Computed values

crystal & space group & system & method & remark & lowest eigenvalue of the saddle-point elastic dipole tensor relative to the orientation-averaged ground state (positive for lattice expansion) [eV] & intermediate principal value of the saddle-point elastic dipole tensor relative to the orientation-averaged ground state (positive = expansive) [eV] & largest eigenvalue of ΔPij = Pij(saddle) − ⟨Pij(ground state)⟩ averaged over orientations (positive for lattice expansion) [eV] \\
\hline
argutite (GeO2) & - & diffusion of interstitial bromine, path: the lowest for long-range travel, charge -1 & GGA-PBEsol & a rival form or path lies close; not checked against measurements & -10.3 & 3.8 & 5.0 \\
rhombohedral AlLaO3 & R-3c, #167 & diffusion of interstitial argon, path: the lowest for long-range travel, charge 0 & HSE & rough, as the host's stress is far from linear; a rival form or path lies close; not checked against measurements & -6.4 & 0.7 & 19.0 \\
C-type Y2O3 & - & diffusion of interstitial tungsten, path: the lowest for long-range travel, charge +2 & r²SCAN & the supercell may bias an open shell's anisotropy; not checked against measurements & -6.9 & 8.7 & 13.1 \\
Ag & Fm-3m & Pt migration by the vacancy mechanism, path: the lowest for long-range travel, on Ag's site, paired with a vacancy of Ag & r²SCAN & a rival form or path lies close; the same calculation in PBEsol missed its lab check & -0.4 & 0.6 & 6.5 \\